Zn-Sn co-doped wurtzite AlN with 25% Zn and 25% Sn on the cation sites, σ = 0, Al24Zn12Sn12N48 SQS (one configuration), homogeneous P reversal, wurtzite → h-BN-like → inverted wurtzite
functional: DFT (PBEsol)
remark: not checked against measurements
polarization switching barrier: 271.7 meV per formula unit
energy difference between the reversed and initial states at fixed dopant positions: -2.5 meV per formula unit
P_s along c (ΔP/2): 126.8 μC cm⁻²

bare, unpassivated (0001) surface of the α polymorph of Al2O3, surface Al atom (bonded to H and 3 O; 0.5 Å above the adsorbate-free surface's top heavy atom) beside the adsorbed product of the step SiH3* → SiH2* + H* (earlier: SiH3(NiPr2) dissociates at its bond to NiPr2), adsorbed at an areal density of 0.73/nm²
functional: HSE06 ΔSCF on r2SCAN+rVV10 geometries
remark: its lab check passed, but had no case like this; the product may have lower forms
Al 2p3/2 core-level shift with respect to the substrate line: -1.24 eV

AlN in F-43m, no. 216, sheared along [-1-12] on (111), cell otherwise free to relax
functional: r2SCAN meta-GGA
remark: past the first instability in r2SCAN
strain normal to the shear plane at 42% shear strain: 4.7 %

MoP in P-6m2, no. 187, Pd diffusing by the vacancy mechanism, on the Mo sublattice, in a pair with one Mo vacancy
functional: r2SCAN meta-GGA
remark: not checked against measurements; a structure wasn't relaxed in its final electronic state; an upper bound; activation energies built on it missed their lab check
in-plane migration barrier, (001) plane: 3.88 eV
upper bound on the 3D migration barrier: 5.28 eV
energy of the highest solute–vacancy exchange transition state above the lowest-energy solute–vacancy pair: 0.84 eV

Ta5N6 in P6_3/mcm, no. 193, substitutional Co on the N site
functional: PBEsol on r2SCAN geometries
remark: not checked against measurements
solution energy of Co relative to bulk Co and N2: 3.50 eV

cubic Y2O3 in Ia-3, Al on Y's site next to a vacancy of O, charge 0, C1 symmetry, local vibrational mode: the only one found about its light atoms, mostly of atoms other than the defect's Al
functional: HSE06 at r2SCAN's lattice
remark: its lab check passed, but had no case like this; may lie within the host's longitudinal optical band
harmonic vibrational frequency: 622 cm⁻¹

Nb4N3 in I4/mmm, no. 139, Fe diffusing by the vacancy mechanism, on the Nb sublattice, in a pair with one Nb vacancy
functional: r2SCAN meta-GGA
remark: this method missed its lab check
activation energy of diffusion at a fixed vacancy concentration: 3.34 eV

non-crystalline InGaZnO4, O atom (bonded to 4 Zn; 3.19 Å from the defect) at an O vacancy with one H 3.5 Å away (charge -1; as H on metal; the missing O was bonded to 3 In and 1 Zn; the metals nearest to the vacant site are Zn at 1.5 Å, Zn at 1.7 Å, Zn at 1.8 Å, Zn at 2.4 Å and Zn at 3.2 Å)
functional: LAK on r2SCAN geometries
remark: such values missed their lab check; a learned potential made the glass; metals trap two of the electrons, and in HSE06 such forms are almost never as stable as charge +1; includes a lasting rearrangement of the glass
electric quadrupole coupling constant C_Q of the O-17 nucleus: 0.86 MHz